Simulation summary

RPBE + transition-state theory with a kT/h prefactor run on SiO2/Si(001), Si dangling bond (backed by three Si, a centre of the Pb family) near the interface, 0.9 Å into the Si from interface 1, total charge 0, reaction: Si-F + H2O → Si-OH + HF (remark: one path at one site in one model; the products have a lower arrangement; not checked against measurements) finished: log10 of the ZPE-corrected reverse rate constant in s⁻¹ at 125 °C = 4.1, log10 of the ZPE-corrected reverse rate constant in s⁻¹ at 400 °C = 7.9
r2SCAN + transition-state theory with a kT/h prefactor run on Si DB backed by three C atoms near the 4H-SiC(11-20)/SiO2 interface, 0.8 Å into the 4H-SiC from interface 1, total charge 0, reaction: Si-H + H2O → Si-OH + H2 (remark: one path at one site in one model; more than one step, with one saddle converged; the products have a lower arrangement; not checked against measurements) finished: log10 of the ZPE-corrected reverse rate constant in s⁻¹ at 125 °C = 8.9, log10 of the ZPE-corrected reverse rate constant in s⁻¹ at 400 °C = 10.8
HSE06 + transition-state theory with a kT/h prefactor run on Ge dangling bond backed by two Si and one Ge near the interface of SiO2 on relaxed Si0.5Ge0.5(001), 0.5 Å into the Si0.5Ge0.5 from interface 2, total charge 0, reaction: Ge-H + HCl → Ge-Cl + H2 (remark: one path at one site in one model; not checked against measurements) finished: log10 of the ZPE-corrected reverse rate constant in s⁻¹ at 125 °C = -0.9, log10 of the ZPE-corrected reverse rate constant in s⁻¹ at 400 °C = 5.0